First-principles data

[rev-vdW-DF2] Ga adatom on bare InP(110) (remark: the same calculation in r2SCAN+rVV10 missed its lab check on metal adatoms): energy of adsorption from the free atom (negative for stable adsorption) = -1.985 eV
[RPBE//r²SCAN+rVV10] Si0.5Ge0.5(100) 2×1 with a single F bonded to each dimer atom, etch step F2(g) → F (on a further Ge) + F (on its neighbour Ge and a further Ge), with the surface's Ge-Ge parted (the first reaction of F2 near the Si-Ge back bond of (*Ge)2SiF2; once the site has reacted with 1 F2), near the site: one Ge atom starts bonded to Si at 2.37, Ge at 2.43, Ge at 2.44, Ge at 2.44 Å, 1.22 nm² cell (remark: not checked against measurements; one random arrangement of the alloy): energy of adsorption before the reaction step (negative if bound) = 0.19 eV, reaction energy relative to the separated reactants = -3.79 eV
[r²SCAN+rVV10] fluorine-terminated silicon (110) with one Si-F bond per top-layer atom, etch step Cl2(g) → Cl (on a further Si and its neighbour Si) + Cl (on the site's own Si), with the surface's Si-Si parted (the first reaction of Cl2 near the Si-Si chain bond of (*Si)(*SiF)2SiF), simulation cell of 1.25 nm²: change in surface-normal dipole per cell at the TS vs. the pre-reaction surface (outward positive) = -0.66 e Å, outward dipole moment of the cell with the products adsorbed, relative to the unreacted surface = 0.02 e Å
[GGA-PBEsol] hydroxylated α-Al2O3(0001) surface with 15.3 bridging OH groups per nm², band of the Al-O stretch of OH bonded to two Al (mixed with the bend of OH bonded to two Al; one mode per cell) at the reacting site after the step O-H* + (O)2HfCl2* → (O)3HfCl* + HCl (earlier: HfCl4 binds at O-H and loses Cl as HCl, then the grafted group loses Cl as HCl to another O-H), in-plane cell area of 1.4 nm² (remark: such values missed their lab check in r2SCAN+rVV10; the product may have lower forms; less sure, as it couples to atoms that were held): harm. freq. = 682 cm^-1
[r²SCAN] amorphous phase of In-Ga-Zn-O with 1:1:2 cation stoichiometry, O atom (bonded to 1 In, 1 Ga and 1 Zn; 3.13 Å from the defect) at an O vacancy (charge 0; the missing O was bonded to 1 Ga and 3 Zn; nearest metals Ga at 1.4 Å, Zn at 1.7 Å, Zn at 1.7 Å, Zn at 2.3 Å and Zn at 3.3 Å) (remark: such values missed their lab check; a learned potential made the glass): ¹⁷O NMR quadrupolar coupling parameter C_Q = 4.12 MHz, quadrupole asymmetry parameter η = 0.16
[r²SCAN ΔSCF] amorphous In-Ga-Zn oxide (In:Ga:Zn = 4:1:1), In atom (with a share of the trapped electrons; neighbours O at 2.17, 2.20, 2.23 and 2.37 Å; nearest metal In at 2.81 Å; 2.63 Å from the defect) at interstitial H (charge -1; as a hydroxyl; nearest metals In at 2.6 Å, In at 2.6 Å, In at 2.7 Å, Ga at 3.1 Å and In at 3.1 Å) (remark: not checked against measurements; a learned potential made the glass; metals trap two of the electrons, and in HSE06 such forms are almost never as stable as charge +1; includes a lasting rearrangement of the glass; without the cell's charged background, about 0.2 eV higher per unit of positive charge): In 3d BE shift vs. mean In BE of the defect-free film = 0.43 eV
[r²SCAN] a-In-Zn-O (cation ratio In:Zn = 1:3), Zn atom (bonded to 4 O; 2.53 Å from the defect) at an O vacancy with one H 3.4 Å away (charge -1; as H on metal; the missing O was bonded to 4 Zn; the metals nearest to the vacant site are In at 1.8 Å, Zn at 1.9 Å, Zn at 1.9 Å, Zn at 2.7 Å and Zn at 3.1 Å) (remark: not checked against measurements; a learned potential made the glass; it may ionize in a larger cell; metals trap two of the electrons, and in HSE06 such forms are almost never as stable as charge +1; without the cell's charged background, about 0.2 eV higher per unit of positive charge; with the core hole its sign may differ): initial-state contribution to the Zn 1s binding energy shift from the average over Zn atoms in the defect-free film = -0.11 eV, initial-state ΔBE(Zn 1s) vs. the same atom without the defect = -0.09 eV
[PBEsol (partly with r²SCAN force constants) + T-matrix and Boltzmann transport] monoclinic ZrO2, As on the O site (As_O), within the RTA at 300 K, 1×10²⁰ cm⁻³ defects of net charge +5, arsenic displaced on relaxation to a quasi-interstitial position by the empty threefold oxygen site, scattering by free electrons and holes omitted (remark: the same calculation in r2SCAN missed its lab check on dopants that give free carriers; the defect's scattering is probably a little low; the host's anharmonic force constants fit less well than usual): frequency up to which the spectral thermal conductivity integrates to 50% of κ_lat = 2.6 THz, MFP at the 50% point of the phonon thermal conductivity accumulation function = 14 nm